formula & symmetry & functional & result \\
\hline
Ge11CN16 & Pm & r2SCANh & calculated band gap with spin-orbit coupling 3.14 eV; density 5.28 g/cm³; energy above competing phases 126 meV/atom \\
V$_{15}$Zr$_{8}$SbO$_{56}$ & R3 & HSE06 & calculated band gap with spin-orbit coupling 4.07 eV \\
Mo$_{12}$Zn$_{11}$CdO$_{48}$ & C2 & r2SCANh & calculated band gap with spin-orbit coupling 3.41 eV; density 5.78 g/cm³; energy above competing phases 8 meV/atom \\
ordered Cu$_{2}$Cd$_{0.6}$Zn$_{0.4}$SnS$_{4}$ & C2 & HSE06 & calculated band gap with spin-orbit coupling 1.12 eV \\
VNb$_{4}$O$_{12}$ & P1 & r2SCAN+U & calculated band gap with spin-orbit coupling 1.58 eV \\
ordered BeGe$_{0.5}$Si$_{0.5}$Sb$_{0.0625}$P$_{1.9375}$ & P1 & r2SCANh & calculated band gap with spin-orbit coupling 1.44 eV; density 3.06 g/cm³; energy above competing phases 12 meV/atom \\
Al$_{16}$AuCu$_{15}$Se$_{24}$S$_{8}$ & P1 & B3LYP & calculated band gap with spin-orbit coupling 2.53 eV; density 4.37 g/cm³; energy above competing phases 16 meV/atom \\
InSc$_{11}$Bi$_{12}$O$_{48}$ & C2 & r2SCANh & calculated band gap with spin-orbit coupling 2.46 eV; density 7.16 g/cm³; energy above competing phases 29 meV/atom \\